DFT results

Pd6Sb2Sn(10-10) (P-62m), slab thickness = 12.9 Å; r2SCAN+SOC; work function 4.62 eV